First-principles data

compound  system  method  remark  result
perovskite polymorph of LaAlO3  (001) epilayer, biaxial strain +3%, SG Imma  r2SCAN+rVV10  not checked against measurements  calculated energy gap 3.84 eV
charge-compensated Fe-doped tetragonal ZrO2 (P42/nmc) with Fe on 6.25% of cation sites and vacancies on 1.56% of O sites  stress-free, Zr30Fe2O63 SQS supercell, one configuration  HSE06 on r2SCAN+rVV10 geometries  not checked against measurements  calculated energy gap (counting any defect levels) 3.97 eV
the 180° domain wall on (110) in tetragonal PbTiO3  with a and b clamped to SrTiO3  r2SCAN+rVV10  not checked against measurements  calculated energy gap (of a single domain, on the supercell's k-mesh) 2.03 eV; calculated energy gap (with the walls, on the supercell's k-mesh) 2.06 eV; valence band maximum relative to that of a single domain -0.04 eV; Ec − Ec(single domain) -0.01 eV
polar orthorhombic (Pca21) Hf0.5Zr0.5O2 with Nb on 6.25% of the cation sites and N on 3.12% of the anion sites  stress-free, one quasi-random Hf15Zr15Nb2O62N2 cell  HSE  not checked against measurements  calculated energy gap (counting any defect levels) 4.65 eV
TiO2 (rutile)  (110) epilayer, biaxial strain -0.5%, SG Imma  HSE06 on r2SCAN+rVV10 geometries  not checked against measurements; its symmetry isn't settled  calculated energy gap 3.42 eV
anatase-phase TiO2 with 2 Gd substituted for Ti and 1 O atom removed in a cell of 8 formula units  minimum-energy configuration among those examined, symmetry P1, at zero applied stress  LDA  not checked against measurements; the anatase cell is probably only metastable; the anatase cell is partly reconstructed; 4f levels left out  calculated energy gap 2.80 eV
Ga0.75Sc0.25N with 8.33% cation-site Y doping in the layered-hexagonal (h-BN-type) phase, layers held planar  stress-free, Ga32Sc12Y4N48 SQS supercell, one configuration  HSE06 on r2SCAN+rVV10 geometries  this method missed its lab check  calculated energy gap (counting any defect levels) 2.57 eV
GaN (wurtzite, compensated vacancies, cation sites 4.17% vacant, N sites 4.17% vacant)  mechanically free, Ga46N46 cell, lowest of the unconstrained pathways found for reversing the polarization of 48 formula units  HSE06 on r2SCAN+rVV10 geometries  -  calculated energy gap (at the transition state) 1.94 eV
wurtzite GaN co-doped with Ca (16.7% of cation sites) and Sn (16.7% of cation sites)  stress-free, Ga32Ca8Sn8N48 SQS supercell, one configuration  r²SCAN  the same calculation in HSE06 missed its lab check  calculated energy gap (counting any defect levels) 0.78 eV
polar orthorhombic (Pca21) ZrO2 with Mn on 6.25% of the cation sites and compensating vacancies on 3.12% of the O sites  stress-free, one quasi-random Zr30Mn2O62 cell, uniform polarization reversal with oxygen crossing the cation planes, through Pbcm  HSE06 on r2SCAN+rVV10 geometries  -  calculated energy gap (at the transition state) 3.62 eV
TiO2 (rutile)  (001) film, 50% of the mismatch with MoO2 accommodated elastically, space group I-4  LDA  not checked against measurements  calculated energy gap 1.96 eV
GaN with 16.7% cation-site B doping in the layered-hexagonal (h-BN-type) phase, layers held planar  εxx = εyy = +2% referred to the wurtzite phase's (0001) plane, one SQS realization, Ga40B8N48  HSE06 on r2SCAN+rVV10 geometries  this method missed its lab check  calculated energy gap (counting any defect levels) 2.73 eV
wurtzite GaN co-doped with Sr (8.33% of cation sites) and Ge (8.33% of cation sites)  stress-free, Ga40Sr4Ge4N48 SQS supercell, one configuration  r²SCAN  the same calculation in HSE06 missed its lab check  calculated energy gap (counting any defect levels) 1.46 eV
antipolar orthorhombic (Pbca) HfO2 with Sn on 25% of the cation sites  stress-free, one quasi-random Hf24Sn8O64 cell  HSE06 on r2SCAN+rVV10 geometries  not checked against measurements  calculated energy gap (counting any defect levels) 4.97 eV
layered Ruddlesden-Popper perovskite Ca3Zr2O7  (001) film at +2% biaxial strain, space group Cmc21  DD-PBE0 on r2SCAN+rVV10 geometries  not checked against measurements  calculated energy gap 6.10 eV
HfO2 in the tetragonal P42/nmc phase with 6.25% yttrium and 6.25% tantalum substitution on the cation sublattice  in-plane lattice fixed to the polar phase's (001) plane at -2% biaxial strain, most stable orientation of this phase, one Hf28Y2Ta2O64 special quasirandom structure  HSE06 on r2SCAN+rVV10 geometries  not checked against measurements; the tetragonal cell is distorted, and is tetragonal only on average  calculated energy gap (counting any defect levels) 5.59 eV
anatase-phase TiO2 with 4 F substituted for O and 1 Ti atom removed in a cell of 8 formula units  minimum-energy configuration among those examined, symmetry P2, at zero applied stress  DD-PBE0 on r2SCAN+rVV10 geometries  not checked against measurements  calculated energy gap 3.86 eV
bilayer of PtSSe (S-Pt-Se from the bottom) on H-MoTe2 in AbA BcA stacking  stacking written from the bottom layer up, anion sites capitalized, lattice mismatch fully accommodated by strain  HSE06 on r2SCAN+rVV10 geometries  not checked against measurements  calculated energy gap 0.97 eV
rhombohedral potassium niobate  -  GGA-PBEsol  this method missed its lab check; one mode may be slightly unstable  calculated energy gap 2.15 eV
180° domain wall on the (100) plane of Pca2_1 Hf0.75Zr0.25O2  with the tetragonal pattern reversed and the polar layers in register, cations ordered with one Zr in each 12-atom cell  HSE06 on r2SCAN+rVV10 geometries  not checked against measurements  calculated energy gap (of a single domain, on the supercell's k-mesh) 5.82 eV; calculated energy gap (with the walls, on the supercell's k-mesh) 5.64 eV; valence band maximum relative to that of a single domain 0.17 eV; Ec − Ec(single domain) -0.01 eV
wurtzite AlN co-doped with Zn (8.33% of cation sites) and Si (8.33% of cation sites)  (0001) thin film, -3% epitaxial strain, one Al40Zn4Si4N48 SQS supercell, lowest unconstrained path found for ferroelectric switching of 48 f.u.  HSE06 on r2SCAN+rVV10 geometries  -  calculated energy gap (at the transition state) 4.52 eV
polar orthorhombic (Pca2_1) HfO2, La on 3.12% of cation sites, Gd on 3.12% of cation sites, compensating O vacancies on 1.56% of O sites  unstressed, one Hf30LaGdO63 SQS, uniform polarization inversion, polar → tetragonal → reversed polar  HSE06 on r2SCAN+rVV10 geometries  the tetragonal structure is distorted; 4f levels left out  calculated energy gap (at the transition state) 5.55 eV
TiO2 (rutile)  (001) film, 50% of the mismatch with RhO2 accommodated elastically, space group P42/mnm  G0W0@PBEsol on r2SCAN+rVV10 geometries  not checked against measurements  calculated energy gap 3.58 eV
tetragonal (P42/nmc) Hf0.5Zr0.5O2 with Al on 3.12% of the cation sites, Y on 3.12% of the cation sites and compensating vacancies on 1.56% of the O sites  stress-free, one quasi-random Hf15Zr15AlYO63 cell  HSE06 on r2SCAN+rVV10 geometries  not checked against measurements  calculated energy gap (counting any defect levels) 5.75 eV